First-principles data

| Formula | System | Theory | Remark | Bond distance R(Mo–O) [Å] | Smallest bond length d(Mo–Mo) [Å] | Length of the longest molybdenum–molybdenum bond [Å] | Bond length between surface Mo and adsorbate F [Å] |
|---|---|---|---|---|---|---|---|
| O(2×1)/Mo(110) with threefold-hollow adsorption at θ_O = 0.5 | surface Mo atom (bonded to O and 10 Mo, and to F of the adsorbate; 1.2 Å below the adsorbate-free surface's top heavy atom; one of 2 alike) beside reacted HF (split into F (on Mo) and H (on Mo)), 0.89 nm⁻² coverage | r²SCAN+rVV10 | other products may be lower | 2.01 | 2.59 | 3.20 | 2.20 |